β-P₄Ru was studied in DFT (r2SCAN), where its conduction-band effective mass equals 0.54 mₑ.
MnScZn₁₇ in R3m, #160 was studied in DFT (r2SCAN), where its Mn quadrupolar coupling magnitude equals 20.4 MHz and its highest NQR transition frequency for Mn equals 6.11 MHz.
Co₅RbS₈ in C2/m, #12 was studied in hybrid DFT (HSE06), where its theoretical energy gap equals 1.27 eV.
Within DFT (r2SCAN), InMg₂Rh₄Sc in P4/mmm, #123 is found to have a plasma frequency of 4.95 eV, an rms Fermi velocity ⟨v_F²⟩^(1/2) of 6.37 ×10⁵ m/s, a figure of merit ρ_0λ of 13.4 ×10⁻¹⁶ Ω m², a smallest intraband plasma frequency of 4.65 eV, a largest intraband plasma frequency of 5.10 eV and an electrical resistivity times electron mean free path (ρ·λ) for transport along the best axis of 12.8 ×10⁻¹⁶ Ω m².
Within DFT (r2SCAN), InIrMgZr in F4̄3m, #216 is found to have an E_form of -0.58 eV atom⁻¹.
Within DFT (r2SCAN), F₃IPb₂ in Cmcm, #63 is found to have a F 2p electron count per atom (filled states) of 5.6 and a VBM-referenced center of mass of the occupied F 2p partial DOS of -3.70 eV.
Within r²SCAN+U+rVV10, GdMnCl6 in C2 is found to have a theoretical energy gap of 0.41 eV.
Nb4VRu5 in P4/mmm was studied in DFT (r2SCAN), where its average QTAIM charge of Nb equals 1.10 e, its average QTAIM charge of V equals 1.15 e and its average QTAIM charge of Ru equals -1.11 e.
H₂Na₃NpO₆ in Fdd2, #43 was studied in DFT (r2SCAN), where its average Bader volume of Na equals 8.9 Å3, its average Bader volume of Np equals 13.6 Å3, its average Bader volume of O equals 17.8 Å3 and its average Bader volume of H equals 2.4 Å3.
Within DFT (r2SCAN), FeCo6Rh in Amm2 is found to have a partial DOS of Fe 3d states at E_F per eV and Fe atom of 0.43, a partial DOS of Co 3d states at E_F per eV and Co atom of 0.52 and a partial DOS of Rh 4d states at E_F per eV and Rh atom of 0.45.
BaCdGe in P6₃/mmc, #194 was studied in DFT (r2SCAN), where its C_abs/V of a small sphere in water (400–700 nm) equals 17 μm²/μm³ and its C_abs/V of a small sphere in water (700–1350 nm) equals 3.7 μm²/μm³.
FeIn₂O₈Te in Cmmm, #65 was studied in r²SCAN+U, where its Fe-projected spin moment magnitude from a calculation with spin-orbit coupling equals 3.39 μB.
BiRh₄Sb₁₂ in Im3̄, #204 was studied in DFT (r2SCAN), where its unscreened plasma energy of the conduction electrons equals 3.21 eV, its lowest-energy plasmon equals 16.17 eV, its percentage of solar radiation absorbed by an opaque slab equals 46 %, its daylight transmission at 10 nm thickness equals 15 % and its average interband contribution to Im(ε) in the 800–2500 nm range equals 21.
Within DFT (r2SCAN), La7Sn3C2 in Cmmm is found to have a ρλ product along the least favorable axis of 41.5 ×10⁻¹⁶ Ω m².
Within DFT (r2SCAN), Fe₃Ge₄Mg₂ in Fmmm, #69 is found to have a partial DOS of Fe 3d states at E_F per eV and Fe atom of 0.69, a partial DOS of Ge 4s states at E_F per eV and Ge atom of 0.083 and a partial DOS of Ge 4p states at E_F per eV and Ge atom of 0.29.
MoVW₄ in C2/m, #12 was studied in DFT (r2SCAN), where its density of states at the Fermi level with spin-orbit coupling equals 0.40 per eV per atom.
Within DFT (r2SCAN), CuLa₂Pt₄Si₃ in P4̄m2, #115 is found to have an elastic stiffness C11 of 224 GPa, an elastic stiffness C12 of 90.3 GPa, an elastic stiffness C13 of 127 GPa, an elastic stiffness C33 of 224 GPa, an elastic stiffness C44 of 62.1 GPa and an elastic stiffness C66 of 10.4 GPa.
Au₂Ga₃ in P3̄m1, #164 was studied in DFT (r2SCAN), where its wavelength of the reflectance dip equals 490 nm and its dip reflectance equals 75 %.
Within DFT (r2SCAN), Ge₂IrLa₄ in C2/m, #12 is found to have a La 5d electron count per atom (filled states) of 2.1, a centroid of the occupied La 5d PDOS (E_F = 0) of -2.00 eV, a La 4f electron count per atom (filled states) of 0.2, a centroid of the occupied La 4f PDOS (E_F = 0) of -1.78 eV, an Ir 5d electron count per atom (filled states) of 7.9 and a centroid of the occupied Ir 5d PDOS (E_F = 0) of -2.89 eV.
Co2Se2ICl in Pmm2 was studied in r²SCAN+rVV10, where its density of states at the Fermi level with spin-orbit coupling equals 0.13 per eV per atom.
Within DFT (r2SCAN), K₂NpO₆Sr₂ in C2/m, #12 is found to have an E_form of -2.81 eV atom⁻¹.
Br₆NaPu in R3̄, #148 was studied in r²SCAN+rVV10, where its basal-plane hole effective mass equals 6.7 mₑ and its m_h* along c equals 5.0 mₑ.
Tl2BiPuS4 in P2/m was studied in r²SCAN+rVV10, where its closest Pu–S contact distance equals 2.80 Å, its closest Bi–S contact distance equals 2.83 Å and its closest Tl–S contact distance equals 3.19 Å.
Within DFT (r2SCAN), AgBa₂In₃Pt₄ in P4̄m2, #115 is found to have a reflectivity (450 nm) of 44 %, a reflectivity (550 nm) of 51 %, a reflectivity (633 nm) of 58 % and a reflectivity (650 nm) of 60 %.